- MoTe2, sheet, +1.5% uniaxial strain in its plane, at right angles to a shortest lattice vector: PW91 electron affinity (EA) 3.74 eV
- AgTlB4C4 (P2/m): GGA-PBE ρ 5.298 g/cc, mean nearest-neighbor separation 1.744 Å, unit-cell parameter a 4.641 Å, cell length b 2.771 Å, unit-cell parameter c 10.09 Å, angle between the a and c axes of the conventional cell 102.7 °
- GeV2C2Sn (P3m1): MACE-MPA-0 (machine-learned potential) elastic constant C$_{44}$ 31.77 GPa
- La$_{2}$PbTiO$_{6}$ (R$\bar{3}$), (0001) biaxial strain, ε = +2.4%: GGA-PBE strain perpendicular to the (0001) plane -1.043 %